Zr2TcRh (space group Fm-3m) by DFT (r2SCAN) → shear modulus G 78 GPa, E 205 GPa
Al5CuW2 (space group P4/mmm, no. 123) by DFT-PBEsol → shear modulus G 111 GPa, E 272 GPa